Simulation summary

Calculations on La6IrTe2 (space group P-62m) with r2SCAN+rVV10 yield an E_form of -1.03 eV per atom.

With DFT-r2SCAN, we obtain for Sc₃CoP₂ (space group No. 62) an E_form of -1.23 eV per atom.

With DFT-r2SCAN, we obtain for Sr3Ag2Si4 (space group C2/m) an E_form of -0.45 eV per atom.

Calculations on Sr₃CaAs₂N (space group No. 71) with r2SCAN+rVV10 yield an E_form of -1.21 eV per atom.